First-principles data

r²SCAN gives Pb substituting for Sn in PtPd9Sn2 (P4/mmm) (1 in 8) an energy of substitution of 0.83 eV.